Computed values

At the PBEsol level, CaBiSbO4 (space group Cm) (1 + 1 superlattice) shows a volume of 16 Å³ per atom.